SnZrGeSi₃N₈ (R3m, no. 160) | DFT (LDA) (remark: doubtful: it includes the strain energy of another functional's geometry) | energy of mixing from Sn2GeSi3N8 and Zr2GeSi3N8 in the R3m structure: 12.09 meV/atom